MS-PBEl run on Al2SiSe (I-42d) finished: computed band gap Eg = 1.52 eV
HISS run on In₂GaAlTe₄ (indium gallium aluminum telluride) (I4̄2m), (100) slab, thickness t = 4.1 Å finished: computed Eg (direct) = 1.106 eV
vdW-DF2 run on NbSn₂PtS₈ (niobium tin platinum sulfide) (P2/m), two-dimensional crystal, 1-layer slab (remark: doubtful) finished: work function Φ = 6.21 eV
rev-vdW-DF2 run on CaInGe (calcium indium germanide) (P6₃/mmc), Ta atom occupying a Ca lattice site (TaCa) (next to 6 Ge), 25% Ta doping finished: D(E) averaged from about 0.4 eV below to about 0.4 eV above EF = 0.534 states/eV per atom
HSE06 run on intermetallic Rh₇In (Fm3̄m), neutral Rh vacancy (VRh) (next to 12 Rh), 32-atom cell, In-rich growth conditions (remark: doubtful: it includes the strain energy of another functional's geometry) finished: formation enthalpy = 2.62 eV
r²SCAN run on KPbP (potassium lead phosphide) (P6₃mc), neutral Pb vacancy (VPb), periodic cell with 24 atoms finished: mean outward relaxation of the nearest neighbours around the defect = 0.012 Å, maximum host-atom displacement = 0.114 Å
HSE06+D3 run on Y₆C₃Br₄Cl₂ (P1̄) finished: average nearest-neighbor distance around Cl (CN = 3) = 2.741 Å
r²SCAN+SOC run on intermetallic Sc₄Rh₃Cu (P4/mmm), neutral Cu vacancy (VCu), 32-atom simulation cell, with respect to the elemental phases (remark: doubtful: it includes the strain energy of another functional's geometry) finished: formation enthalpy = 1.19 eV
r²SCAN run on Sn₃Ge₁₁ (tin germanide) (R3m), In atom occupying a Sn lattice site (InSn) (site 2 of 3), site fraction 1/9 finished: D(E) averaged from about 0.4 eV below to about 0.4 eV above EF = 0.096 states/eV per atom
rev-vdW-DF2 run on Ca2Ir3PdGe4 (P-4m2), neutral B interstitial, 30-atom cell finished: D(E) averaged from about 0.4 eV below to about 0.4 eV above EF = 0.475 states/eV per atom
HSE06 run on Ti₃SiCN (P3̄m1), O atom occupying a C lattice site (OC), site fraction 1/8 (remark: doubtful: it includes the strain energy of another functional's geometry) finished: energy of substitution = -3.06 eV
PBEsol run on InAl₂P₂Sb (Imm2), (100) slab, thickness t = 12.3 Å finished: ionization energy = 4.96 eV
PBEsol+SOC run on intermetallic ScZrRuFe (F4̄3m), (110) slab, thickness t = 4.5 Å finished: work function Φ = 3.68 eV
PBEsol run on CdZn₄Se₂Te₃ (Cm), (010) slab, thickness t = 8.5 Å finished: EA = 3.70 eV
optB86b-vdW run on Ca₂MgWN₄ (calcium magnesium tungsten nitride) (Pmn2₁), (110) slab, thickness t = 9.5 Å finished: ionization energy = 3.75 eV
r²SCAN run on Na₃LiMn₂Br₄Cl₄ (Pm) finished: polycrystalline transverse sound velocity = 1.958 km/s, Debye temperature from elastic constants = 220.4 K
r²SCAN run on Cu3Au-type PtNi₃, (111) slab, thickness t = 6.2 Å finished: net magnetization = 0.81 μB per atom
PBEsol run on Ta2HfVC3 (P1) finished: D(E) averaged from about 0.4 eV below to about 0.4 eV above EF = 0.403 states/eV per atom, Ta₂V₂C₃–Ta₂Hf₂C₃ mixing energy (C2/m endmembers as reference) = 44.46 meV atom⁻¹
AM05 run on MnP-type WP, Pb atom occupying a W lattice site (PbW), site fraction 1/16 finished: D(E) averaged from about 0.4 eV below to about 0.4 eV above EF = 0.523 states/eV per atom
PBEsol run on intermetallic Fe₃Ni (R3̄m), (0001) slab, thickness t = 4.0 Å finished: surface energy = 2.87 J m-2
HSEsol run on intermetallic ZrRhGa (P6̄2m), Sc atom occupying a Zr lattice site (ScZr), 16.7% Sc doping (remark: doubtful: the cell's symmetry or starting geometry may have kept it from a lower structure) finished: D(E) averaged from about 0.4 eV below to about 0.4 eV above EF = 0.477 states/eV per atom
HSEsol run on V2Cr2GaSe8 (Imm2), (110) surface, 15.1 Å film (remark: doubtful: this k-mesh is coarse for a metal) finished: EA = 5.01 eV
HSE06 run on intermetallic ZrPd₂ (I4/mmm), neutral antisite Zr on the Pd sublattice (ZrPd), periodic cell with 27 atoms finished: D(E) averaged from about 0.4 eV below to about 0.4 eV above EF = 0.387 states/eV per atom
PET-MAD-S 1.6 (machine-learned potential) run on W₅MoN₆ (tungsten molybdenum nitride) (P3m1), Nb atom occupying a W lattice site (NbW) (site 5 of 5), site fraction 1/20 finished: energy of substitution = -1.32 eV
r²SCAN run on Ti5VRh6 (Immm), (001) surface, 18.1 Å film finished: work function Φ = 4.34 eV
r²SCAN run on intermetallic Sr₂Ca (I4/mmm), (110) slab, thickness t = 5.8 Å finished: work function Φ = 2.46 eV
LDA run on Sc₄TiAs₅ (scandium titanium arsenide) (I4/m), neutral As vacancy (VAs) (next to 4 Sc and 2 Ti), periodic cell with 40 atoms finished: D(E) averaged from about 0.4 eV below to about 0.4 eV above EF = 0.414 states/eV per atom
SG4 run on MgScGa (P-62m), (10-10) surface, 18.1 Å film finished: work function Φ = 3.40 eV
r²SCAN+rVV10 run on NbWTe₄ (niobium tungsten telluride) (P3̄m1), neutral W vacancy (VW), periodic cell with 48 atoms (remark: doubtful: the cells may differ in a second way, such as a distortion that only some of them made, so their differences needn't come from the stated change) finished: D(E) averaged from about 0.4 eV below to about 0.4 eV above EF = 0.562 states/eV per atom
r²SCAN run on LiCNS (Pnma), neutral C-on-S antisite, 32-atom cell, from the pure elements finished: formation enthalpy = 4.38 eV
r²SCAN run on CoNi₂B (cobalt nickel boride) (Cmcm), (110) slab, thickness t = 10.3 Å finished: D(E) averaged from about 0.2 eV below to about 0.2 eV above EF = 0.646 states/eV per atom, spin polarization near the Fermi level = -45.52 %, max. atomic spin moment ms = 1.917 μ_B
r²SCAN+SOC run on intermetallic La₃IrNi₂Sn₃ (P31m), neutral Sn vacancy (VSn), 27-atom simulation cell, with respect to the elemental phases (remark: doubtful: it includes the strain energy of another functional's geometry) finished: formation enthalpy = 2.68 eV